Computed values

r²SCAN molecular dynamics run on Si(100)-(2×1), with one H on each dimer atom, then modified (H replaced by F: 0.8 per nm²), recoil ejection of F from the surface, kick along the outward normal to the F atom, which has 1 F-Si bond to the surface and is outermost, 1.18 nm² cell at 0 K, one trajectory after a recoil of 6.766 eV finished: outward normal displacement of F at t = 6.78 fs = 0.53 Å, outward normal displacement of F at t = 14.87 fs = 1.06 Å, outward normal displacement of F at t = 23.87 fs = 1.54 Å, outward normal displacement of F at t = 35.87 fs = 2.04 Å, outward normal displacement of F at t = 49.37 fs = 2.52 Å, outward normal displacement of F at t = 65.87 fs = 3.02 Å